## monoclinic TaSb2(10-1) contact to cubic GaP(100)
r2SCAN+rVV10 with HSE06 band edges results
remark: this method failed a lab check: a barrier's change between two metals on one substrate
Schottky barrier height for electrons: 1.41 eV
Schottky barrier height for holes: 0.80 eV

## L12 VIr3(110) contact to perovskite YCrO3(100)
r2SCAN+rVV10 with HSE06 band edges results
remark: this method failed a lab check: a barrier's change between two metals on one substrate
Schottky barrier height for electrons: 2.25 eV
Schottky barrier height for holes: 2.19 eV

## Ir(111) on NaF(001) (rock salt structure)
r2SCAN+rVV10 with HSE06 band edges results
Schottky barrier height for electrons: 5.06 eV

## Zn on top of AlN(10-10)
r2SCAN with HSE06 band edges results
remark: this method failed its lab check
Schottky barrier height for electrons: 2.62 eV
Schottky barrier height for holes: 2.98 eV

## MnSi on top of AlGaN2(0001)
r2SCAN with HSE06 band edges results
remark: this method failed its lab check
Schottky barrier height for electrons: 1.83 eV
Schottky barrier height for holes: 2.35 eV

## a-Hf0.9P0.1O2.05 deposited on 4H-SiC
r2SCAN with hybrid band edges results
remark: a learned potential made the glass; this method failed a lab check: barrier for electrons
electron injection barrier: 1.073 eV

## a-Hf0.7Ti0.3O1.45N0.36 deposited on single-layer WSe2
r2SCAN with hybrid band edges results
remark: a learned potential made the glass; this method failed its lab check
electron injection barrier: 0.679 eV
hole injection barrier: 1.654 eV

## RuAl(110)–brookite-type TiO2(110) interface
r2SCAN+rVV10 with HSE06 band edges results
Schottky barrier height for electrons: 0.50 eV